formula & symmetry & system & theory & mean IS (vs. metallic Ru) [mm/s] \\
\hline
Hf4Ru5In & P4/mmm & Mössbauer signal from 99Ru nuclei & r2SCAN meta-GGA & -0.23 \\
TaMn8Ru3 & P3m1 & Mössbauer signal from 99Ru nuclei & r2SCAN meta-GGA & -0.20 \\